Simulation summary

According to DFT-HSE06, the (001) surface of Sr8Ag (I4/mmm) (6.6 Å film) has a computed electronic band gap of 0.00 eV.
According to DFT-r2SCAN, Cu2CdSnBi2 (P-4m2) (remark: doubtful) has a density of electronic states g(E) within roughly 0.4 eV on either side of the Fermi level of 0.326 states/eV per atom and a mixing enthalpy with respect to F-43m CuSnBi and F-43m CuCdBi of 8.339 meV/atom.
At the DFT-PBEsol level, the (010) face of iridium monoboride (No. 62) (slab thickness = 5.7 Å) shows an average distance from each atom to its closest neighbor of 2.054 Å, a height difference between the highest and lowest nuclei in the film of 3.697 Å and a separation of the closest pair of atoms of 2.031 Å.
According to MS0, BiSb3TeS5 (Pm) (remark: doubtful: it includes the strain energy of another functional's geometry) has a mixing enthalpy with respect to P21/m BiSb3S6 and P21/m BiSb3Te6 of 27.62 meV/atom.
According to DFT-PBEsol, FeNi4 (I4/m) has a volume of 10.5 A^3/atom.
At the DFT-HSE06 level, a Mg-for-Al substitution (site 3 of 3) in ordered In0.25Al0.75P (No. 8) (site fraction 1/18) shows a computed largest energy gap near the Fermi level of 2.345 eV and a computed HOMO-LUMO energy gap ΔE_HL of 0.000 eV.
At the DFT-PBEsol level, the (10-10) face of La3Rh2AgIn3 (No. 189) (slab thickness = 6.5 Å) shows a WF of 2.82 eV.
At the mBEEF level, the (11-20) face of Sc2InSe (No. 166) (slab thickness = 3.6 Å) shows a WF of 3.65 eV.